DFT results

low-density amorphous structure of InGaZnO4 at 4.75 grams per cubic centimetre, O atom (bonded to 1 In and 2 Ga; 2.72 Å from the defect) at an O vacancy holding one H (charge -1; as H on metal; the missing O was bonded to 2 Ga and 1 Zn; nearest metals Zn at 1.7 Å, Ga at 1.7 Å, Ga at 2.9 Å, Ga at 3.5 Å and In at 3.8 Å) by r2SCAN meta-GGA (remark: not checked against measurements; a learned potential made the glass; metals trap two of the electrons, and in HSE06 such forms are almost never as stable as charge +1; without the cell's charged background, about 0.2 eV higher per unit of positive charge; with the core hole its sign may differ) -> initial-state O 1s binding-energy shift (relative to its element's mean in the defect-free film) -0.55 eV, initial-state O 1s binding-energy shift (relative to the same atom without the defect) -0.01 eV